First-principles data

- orthorhombic LiAgPdO₂ in Imm2, orthorhombic: LDA electron effective mass m* 0.73 m_0
- tetragonal SrSe₂ in I4/mmm, tetragonal: PBEsol electron effective mass m* 0.37 m_0
- trigonal ordered Mg₀.₅Zn₀.₅O in P3m1, trigonal, m/n superlattice, m = 1, n = 1: PBE electron effective mass m* 0.25 m_0
- triclinic ScGaAlBP₄ in P1, triclinic, m/n superlattice, m = 2, n = 2: RPBE electron effective mass m* 0.44 m_0
- Hf2GeSiO8 in Cmmm: r²SCAN electron effective mass m* 0.44 m_0
- monoclinic Cs₂AgAuO₂ in C2/m, monoclinic, m/n superlattice, m = 1, n = 1: r²SCAN electron effective mass m* 0.94 m_0
- tetragonal ordered Rb₀.₅K₀.₅NbO₃ in P4mm, tetragonal, m/n superlattice, m = 1, n = 1: PBEsol (remark: doubtful) electron effective mass m* 0.45 m_0
- tetragonal NaAgSe in P4/mmm, tetragonal, m/n superlattice, m = 2, n = 2: r²SCAN electron effective mass m* 0.11 m_0
- Ga2ScAlAs4 in Pc, 2 + 2 superlattice: LDA electron effective mass m* 0.06 m_0
- tetragonal ordered Cs₀.₅K₀.₅AlF₄ in P-4m2, tetragonal, m/n superlattice, m = 1, n = 1: r²SCAN electron effective mass m* 0.57 m_0
- orthorhombic Al₃PAs₂ in Imm2, orthorhombic: LDA (remark: doubtful) electron effective mass m* 0.34 m_0
- half-Heusler TiPtGe in F-43m: LDA electron effective mass m* 0.55 m_0